DFT results

r2SCAN gives In5AgAuPd5 (Cm, No. 8) (+0.5% biaxial strain in the (100) plane) a volume per atom of 20.7 Å3/atom.
HSE06 predicts that Ga8Ni3CoBa4 (Cm, No. 8) has a volume per atom of 21.9 Å3/atom.